DFT results

According to r2SCAN+U, RaBaNi2O6 in P-6m2 has a calculated lowest direct bandgap of 1.93 eV.